DFT results

Task: estimate the PBEsol result for tetragonal Al₂InZn₂ (space group No. 139) (remark: without LO-TO splitting).
Answer: highest optical phonon frequency at Γ 302 cm-1